| compound | symmetry | system | method | remark | result |
|---|---|---|---|---|---|
| CrLiO6Te2 | No. 143 | - | r2SCAN+U, for one domain at 0 K | - | unsigned longitudinal piezoelectric modulus d in the c direction 10.1 pC/N |
| HgSe4SiZn | No. 82 | - | r2SCAN+rVV10 | - | mean atomic volume 25 Å³ per atom |
| tin molybdenum oxide SnMoO4 | No. 14 | - | DFT-r2SCAN | - | magnetization M 0.0 μ_B/atom |
| Ti-Fe-Co compound Ti4Fe3Co | No. 229 | double counting: fixed, bands: r2scan, kelvin: 600, wavelength: 5000 | r2SCAN+DMFT at 600 K with a fixed double counting | - | calculated paramagnetic-state gap in the dynamical mean-field theory calculation of optical properties 0.0 eV; DMFT-calculated reflectivity R at λ = 5000 nm 89 %; DMFT-calculated linear absorption coefficient for 5000 nm light 31.7 per μm; conductivity spectral weight from 0 to 0.5 eV in DMFT, normalised to its band-theory value 88 %; solar absorptance α_s of a planar surface (DMFT) 42 %; visible light transmittance of a 10 nm metal film (DMFT) 12 % |
| ScGaO3 | P63cm | temperature: 300 | Boltzmann equation in r2SCAN | - | average lattice thermal conductivity at 300 K from the Boltzmann transport equation with r2SCAN 12.95 W/(m K); κ_lat along the lowest-conductivity axis (T = 300 K, r²SCAN) 12.8 W/(m K); lattice thermal conductivity anisotropy ratio κ_max/κ_min at 300 K (BTE, r2SCAN) 1.04; ⟨Γ/ω⟩ (phonon BTE, r2SCAN, 300 K) 1.74 %; fractional contribution of intermode tunnelling to κ_ph at T = 300 K from the phonon Boltzmann equation in r2SCAN 6.27 % |
| TlIn3P4 | P-43m | (110) surface | r2SCAN+rVV10 | - | surface energy γ 0.8 J m-2 |
| La2Ge3Te5Se5 | Pmn21 | wavelength: 633, thickness: 10 | DFT-r2SCAN | - | CIE 1976 colour parameter b* -3; C* (CIE L*C*h) 3; solar-weighted absorptance of a planar surface 49 %; T_vis (daylight, 10 nm thick film) 51 %; spectral bandwidth of optical hyperbolicity 1.51 eV; polarization contrast in reflectance at 633 nm 18 points |
| calcium ytterbium silicide CaYbSi | No. 216 | - | r2SCAN+rVV10 | the magnetic order is undecided | magnetization M 0.0 μ_B/atom |
| Ta3Ga2 | P4/mbm | - | r2SCAN+rVV10 | - | magnetization M 0.0 μ_B/atom |
| potassium barium copper antimonide KBaCu2Sb2 | No. 164 | (10-12) surface plane | r2SCAN+rVV10 | - | surface energy γ 0.7 J m-2 |
| Sc-Tc-In compound Sc4Tc3In | No. 51 | - | DFT-r2SCAN | - | maximum atomic magnetic moment μ_max 1.16 μB; μ_0M 0.00 T; magnitude of the spin polarisation P at the Fermi energy 0.00 %; energetic preference for ferromagnetism over the lowest-lying alternative ordering -38 meV per magnetic atom |
| Be2GeN4Th | No. 121 | - | DFT-r2SCAN | - | calculated energy band gap 2.5 eV |
| Be4HgSeTe4 | No. 160 | - | DFT-r2SCAN | - | E_f -0.4 eV per atom |
| magnesium indium iodide MgIn2I4 | No. 135 | - | DFT-r2SCAN | - | magnetization M 0.0 μ_B/atom |
| Fe2NiH | P-3m1 | - | phonons alone in PBEsol, with the spins held in order, at 300 K | - | resistivity due to electron-phonon scattering at 300 K 5.33 μΩ·cm; phonon-limited electron mean free path at 300 K 28.5 nm |
| FeSSe | No. 198 | - | r2SCAN+rVV10 | - | E_f -0.4 eV per atom |